Simulation summary

carbon diffusion along the Si³⁺–O–Si⁴⁺ bridge (no. 1, bond angle 118°) in SiO$_2$/Si(001) interface model A by r²SCAN (CP2K, on a learned potential's structure, basis: DZVP) -> migration barrier 0.32 eV